DFT results

With B3LYP-D4/C-PCM, we obtain for the aqueous cleavage of the B-O bond of B(OH)2-OB(OH)2 (a cluster model of B2O3) by water (3 further explicit waters, in pure water, associative path) (remark: this method missed its lab check) a Gibbs energy rise at 25 °C (between the two points that set ωB97M-V's barrier) of 47.0 kJ/mol.
Calculations on the breaking of the Sn-O bond by HF(aq) in tin silicate modeled as the cluster Sn(OH)3-OSi(OH)3 (3 additional explicit H₂O, etchant at 1 mol L⁻¹, path starting with binding of the new group at the metal center) with B3LYP-D4/C-PCM (remark: this method missed its lab check; the metal has fewer neighbors than in many solids, so may react far more easily than its film; the metal may hold too few waters; ωB97M-V's barriers on metals are below measured ones; forms with a further bridge, which can be much lower, were left out) yield a Gibbs energy rise at 25 °C (between the two points that set ωB97M-V's barrier) of 45.0 kJ/mol.
Calculations on the Si(GeH3)3-H + CH3CO3H reaction in water (Si-H bond oxidation, SiGe cluster model) (one-step oxidation, [etchant] = 1 M, 3 extra explicit H2O) with B3LYP-D4/C-PCM (remark: this method missed its lab check; B3LYP-D4 and ωB97M-V disagree, so the saddle may be misplaced) yield a Gibbs energy rise at 25 °C (between the two points that set ωB97M-V's barrier) of 99.2 kJ/mol.
With B3LYP-D4/C-PCM, we obtain for the oxidation by aqueous H2O2 of the Si–Si bond in silicon modeled as a Si(SiH3)2(OH)–SiH3 cluster (no further explicit waters, etchant at 1 mol/L, one-step oxidation) (remark: this method missed its lab check; a closed shell was kept, though an open one is lower) a Gibbs energy rise at 25 °C (between the two points that set ωB97M-V's barrier) of 122.4 kJ/mol.
With B3LYP-D4/C-PCM, we obtain for the aqueous cleavage of the Si-N bond of Si(NH2)2(OH)-NHSiH3 (a cluster model of silicon nitride) by NH2OH (by its O) (3 extra explicit H2O, [etchant] = 1 M, associative pathway) (remark: this method missed its lab check; probably overstates the barrier, as another protonated group would leave first; ωB97M-V's Si-N barriers are far below those from measured etch rates) a Gibbs energy rise at 25 °C (between the two points that set ωB97M-V's barrier) of 56.7 kJ/mol.
Calculations on the combined attack of HF(aq) and H3O⁺(aq) that cleaves the Si–N bond in silicon nitride modeled as the cluster SiF3-NHSi(OH)3 (explicit solvation by 3 extra waters, 1 molar etchant in preassociated form, associative channel) with B3LYP-D4/C-PCM (remark: this method missed its lab check; ωB97M-V's Si-N barriers are far below those from measured etch rates) yield a Gibbs energy rise at 25 °C (between the two points that set ωB97M-V's barrier) of 29.8 kJ/mol.
Calculations on the aqueous-phase F⁻ attack that cleaves the Si–N bond of the SiN_x model cluster Si(NH2)3-N(SiH3)2 (3 extra explicit H2O, [etchant] = 1 M, associative pathway) with B3LYP-D4/C-PCM (remark: this method missed its lab check; ωB97M-V's Si-N barriers are far below those from measured etch rates) yield a Gibbs energy rise at 25 °C (between the two points that set ωB97M-V's barrier) of 99.0 kJ/mol.
With B3LYP-D4/C-PCM, we obtain for the cleavage of the Si–N bond of the silicon nitride cluster model Si(NHSiH3)(OH)2-NHSiH3 by HF in aqueous solution (3 extra explicit H2O, [etchant] = 1 M, associative pathway) (remark: this method missed its lab check; another path, with a much lower barrier, may be taken instead; ωB97M-V's Si-N barriers are far below those from measured etch rates) a Gibbs energy rise at 25 °C (between the two points that set ωB97M-V's barrier) of 54.9 kJ/mol.
With B3LYP-D4/C-PCM, we obtain for the Si–C cleavage reaction SiF3–CH3 + F⁻ + NH4⁺ in water (cluster model of low-k OSG) (explicit solvation by 3 extra waters, 1 molar etchant in preassociated form, associative channel) (remark: this method missed its lab check) a Gibbs energy rise at 25 °C (between the two points that set ωB97M-V's barrier) of 144.5 kJ/mol.
Calculations on attack by H2O2, with retention of its O–O bond, that ruptures the Si–O bond of a Si(OSiH3)2(OH)-OSiH3 cluster representing SiO2 in aqueous medium (3 extra explicit H2O, [etchant] = 1 M, associative pathway) with B3LYP-D4/C-PCM (remark: this method missed its lab check) yield a Gibbs energy rise at 25 °C (between the two points that set ωB97M-V's barrier) of 90.1 kJ/mol.
Calculations on neutral aqueous hydrolysis of the Si–O linkage in a Si(NH2)3-OSiH3 cluster representing silicon oxynitride (associative mechanism, in pure water, 3 extra water molecules treated explicitly) with B3LYP-D4/C-PCM (remark: this method missed its lab check; probably overstates the barrier, as another protonated group would leave first) yield a Gibbs energy rise at 25 °C (between the two points that set ωB97M-V's barrier) of 85.5 kJ/mol.
Calculations on HF-mediated Ge–O bond scission in the SiGe model cluster GeH2(SiH3)-OH in water (3 extra explicit H2O, [etchant] = 1 M, associative pathway) with B3LYP-D4/C-PCM (remark: this method missed its lab check) yield a Gibbs energy rise at 25 °C (between the two points that set ωB97M-V's barrier) of 60.8 kJ/mol.
Calculations on the cleavage of the Si–N bond of the silicon nitride cluster model Si(NH2)2F-NHSiH3 by HF in aqueous solution (6 extra explicit H2O, [etchant] = 1 M, associative pathway) with B3LYP-D4/C-PCM (remark: this method missed its lab check; probably overstates the barrier, as another protonated group would leave first; ωB97M-V's Si-N barriers are far below those from measured etch rates) yield a Gibbs energy rise at 25 °C (between the two points that set ωB97M-V's barrier) of 57.2 kJ/mol.
With B3LYP-D4/C-PCM, we obtain for the aqueous cleavage of the Ti-N bond of Ti(OH)3-NHTi(OH)3 (a cluster model of the oxidised surface of a nitride of Ti) by two HF (pathway with the new ligand coordinating to the metal first, 3 additional explicit waters, preformed etchant complex at 1 mol/L) (remark: this method missed its lab check; rough, as its top isn't a saddle; the metal has fewer neighbors than in many solids, so may react far more easily than its film; the metal may hold too few waters; ωB97M-V's barriers on metals are below measured ones; forms with a further bridge, which can be much lower, were left out) a Gibbs energy rise at 25 °C (between the two points that set ωB97M-V's barrier) of 42.3 kJ/mol.
With B3LYP-D4/C-PCM, we obtain for the aqueous cleavage of the In-O bond of In(OH)2(H2O)-OSn(OH)3 (a cluster model of an oxide of In, Ga, Zn or Sn, such as IGZO or ITO) by H2O2 (keeping its O-O bond) (3 additional explicit H₂O, etchant at 1 mol L⁻¹, path starting with binding of the new group at the metal center) (remark: this method missed its lab check; the metal has fewer neighbors than in many solids, so may react far more easily than its film; the metal may hold too few waters; ωB97M-V's barriers on metals are below measured ones; forms with a further bridge, which can be much lower, were left out) a Gibbs energy rise at 25 °C (between the two points that set ωB97M-V's barrier) of 35.5 kJ/mol.
Calculations on HF2⁻ attack on the germanium model cluster Ge(GeH3)3-H in water with cleavage of the Ge–H bond (with 3 extra water molecules treated explicitly, 1 mol L⁻¹ etchant, direct pathway involving no adduct) with B3LYP-D4/C-PCM (remark: this method missed its lab check; ωB97M-V's barriers for Ge and SiGe are far above those from measured etch rates) yield a Gibbs energy rise at 25 °C (between the two points that set ωB97M-V's barrier) of 138.5 kJ/mol.
Calculations on the aqueous oxidation of the Si-Si bond of SiHF-Si on an edge of a ten-atom cage cut from silicon and capped with H, as on a (100) face (a cluster model of silicon) by HO2⁻ (3 further explicit waters, etchant at 1 mol/L, multistep oxidation) with B3LYP-D4/C-PCM (remark: this method missed its lab check) yield a Gibbs energy rise at 25 °C (between the two points that set ωB97M-V's barrier) of 17.4 kJ/mol.
With B3LYP-D4/C-PCM, we obtain for the aqueous cleavage of the Ge-Si bond of GeH2-Si on an edge of a ten-atom cage cut from silicon and capped with H, as on a (100) face, with Si elsewhere (a cluster model of SiGe) by HF (with 3 extra water molecules treated explicitly, 1 mol L⁻¹ etchant, direct pathway involving no adduct) (remark: this method missed its lab check; ωB97M-V's barriers for Ge and SiGe are far above those from measured etch rates) a Gibbs energy rise at 25 °C (between the two points that set ωB97M-V's barrier) of 185.8 kJ/mol.
With B3LYP-D4/C-PCM, we obtain for Si–Si bond rupture in aqueous medium with HF as the etching species (silicon represented by the cluster SiH(OH)2–SiH3) (3 extra explicit H2O, [etchant] = 1 M, associative pathway) (remark: this method missed its lab check) a Gibbs energy rise at 25 °C (between the two points that set ωB97M-V's barrier) of 85.0 kJ/mol.
With B3LYP-D4/C-PCM, we obtain for the cleavage of the Si–N bond of the silicon nitride cluster model Si(NH2)2F-NHSiH3 by HCl in aqueous solution (explicit solvation by 3 extra waters, 1 molar etchant in preassociated form, associative channel) (remark: this method missed its lab check; probably overstates the barrier, as another protonated group would leave first; ωB97M-V's Si-N barriers are far below those from measured etch rates) a Gibbs energy rise at 25 °C (between the two points that set ωB97M-V's barrier) of 109.2 kJ/mol.
Calculations on aqueous Si–C hydrolysis by H2O in SiC or SiCO modeled as a Si(CH2SiH3)2(OH)-CH2SiH3 cluster (3 additional explicit water molecules, pure water, direct pathway without an adduct) with B3LYP-D4/C-PCM (remark: this method missed its lab check) yield a Gibbs energy rise at 25 °C (between the two points that set ωB97M-V's barrier) of 194.1 kJ/mol.
With B3LYP-D4/C-PCM, we obtain for the reaction of H3O⁺(aq) with the SnO2 model cluster Sn(OH)2F-OSn(OH)3 that hydrolyzes the Sn–O bond (with 3 extra water molecules treated explicitly, 1 mol L⁻¹ etchant, via hydrolysis) (remark: this method missed its lab check; the metal has fewer neighbors than in many solids, so may react far more easily than its film; the metal may hold too few waters; ωB97M-V's barriers on metals are below measured ones; forms with a further bridge, which can be much lower, were left out) a Gibbs energy rise at 25 °C (between the two points that set ωB97M-V's barrier) of 42.9 kJ/mol.
Calculations on the aqueous cleavage of the Ge-Si bond of Ge(GeH3)(SiH3)(OH)-SiH3 (a cluster model of SiGe) by water (3 further explicit waters, in pure water, direct path with no adduct) with B3LYP-D4/C-PCM (remark: this method missed its lab check; ωB97M-V's barriers for Ge and SiGe are far above those from measured etch rates) yield a Gibbs energy rise at 25 °C (between the two points that set ωB97M-V's barrier) of 170.1 kJ/mol.
Calculations on the aqueous cleavage of the Si-H bond of Si(SiH3)(NH2)(OH)-H (a cluster model of silicon with nitrogen) by HF2⁻ (3 extra explicit H2O, [etchant] = 1 M, associative pathway) with B3LYP-D4/C-PCM (remark: this method missed its lab check; probably overstates the barrier, as another protonated group would leave first) yield a Gibbs energy rise at 25 °C (between the two points that set ωB97M-V's barrier) of 78.5 kJ/mol.
Calculations on the oxidative reaction between the HO2⁻ ion and the Ge–H bond of Ge(GeH3)2(SiH3)–H (model cluster for SiGe) in aqueous medium (one-step oxidation, [etchant] = 1 M, 3 extra explicit H2O) with B3LYP-D4/C-PCM (remark: this method missed its lab check; B3LYP-D4 and ωB97M-V disagree, so the saddle may be misplaced; ωB97M-V's barriers for Ge and SiGe are far above those from measured etch rates) yield a Gibbs energy rise at 25 °C (between the two points that set ωB97M-V's barrier) of 96.0 kJ/mol.
With B3LYP-D4/C-PCM, we obtain for the reaction of the HF2⁻ anion with Si(OH)2F–OSi(OH)3 (model compound for SiO2) that cleaves the Si–O linkage in water (3 extra explicit H2O, [etchant] = 1 M, associative pathway) (remark: this method missed its lab check) a Gibbs energy rise at 25 °C (between the two points that set ωB97M-V's barrier) of 35.2 kJ/mol.
Calculations on acid attack by H3O⁺ on the H-rich nitride or polysilazane model cluster SiH2(NH2)-NHSiH3 in water with hydrolysis of the Si–N bond (3 extra explicit H2O, [etchant] = 1 M, associative pathway) with B3LYP-D4/C-PCM (remark: this method missed its lab check; probably overstates the barrier, as another protonated group would leave first; rough, as its top isn't a saddle; ωB97M-V's Si-N barriers are far below those from measured etch rates) yield a Gibbs energy rise at 25 °C (between the two points that set ωB97M-V's barrier) of 18.5 kJ/mol.
Calculations on the aqueous cleavage of the Si-O bond of Si(CH(CH3)2)(OH)2-OSiH3 (a cluster model of a low-k film or a silane's monolayer) by water (helped by H3PO4) (3 extra explicit H2O, [etchant] = 1 M, associative pathway) with B3LYP-D4/C-PCM (remark: this method missed its lab check) yield a Gibbs energy rise at 25 °C (between the two points that set ωB97M-V's barrier) of 100.3 kJ/mol.
With B3LYP-D4/C-PCM, we obtain for the aqueous cleavage of the Si-Si bond of Si(OH)F2-SiH3 (a cluster model of silicon) by HF2⁻ (3 further explicit waters, etchant at 1 mol/L, associative path) (remark: this method missed its lab check) a Gibbs energy rise at 25 °C (between the two points that set ωB97M-V's barrier) of 72.8 kJ/mol.
Calculations on the aqueous cleavage of the Si-O bond of SiH-O at a corner of the cage Si4O6, whose other corners bear H (a cluster model of hydrogen silsesquioxane) by HF2⁻ (3 extra explicit H2O, [etchant] = 1 M, associative pathway) with B3LYP-D4/C-PCM (remark: this method missed its lab check; rough, as its top isn't a saddle) yield a Gibbs energy rise at 25 °C (between the two points that set ωB97M-V's barrier) of 25.8 kJ/mol.
Calculations on the reaction of H3O⁺(aq) with the InN model cluster In(OH)F(H2O)-NHIn(OH)2(H2O) that hydrolyzes the In–N bond (with 3 extra water molecules treated explicitly, 1 mol L⁻¹ etchant, via hydrolysis) with B3LYP-D4/C-PCM (remark: this method missed its lab check; the metal has fewer neighbors than in many solids, so may react far more easily than its film; the metal may hold too few waters; ωB97M-V's barriers on metals are below measured ones; forms with a further bridge, which can be much lower, were left out) yield a Gibbs energy rise at 25 °C (between the two points that set ωB97M-V's barrier) of 73.0 kJ/mol.
Calculations on HCl-mediated Si–O bond scission in the SiO2 model cluster Si(OSiH3)F2-OSiH3 in water (explicit solvation by 3 extra waters, 1 molar etchant in preassociated form, associative channel) with B3LYP-D4/C-PCM (remark: this method missed its lab check) yield a Gibbs energy rise at 25 °C (between the two points that set ωB97M-V's barrier) of 113.4 kJ/mol.